DFT results

Task: estimate the GGA-PBEsol result for SrSnP (space group #129).
Answer: ω$_{log}$ 9.2 meV, λ$_{L}$ (clean limit) 58 nm, clean-limit coherence length 1361 nm and twice the first moment of the Eliashberg function α²F(ω) 79 meV²

Q: What does r²SCAN give for LiAl(CN$_{2}$)$_{2}$ (space group #60)?
A: The net spin moment is 0.00 μ_B/atom.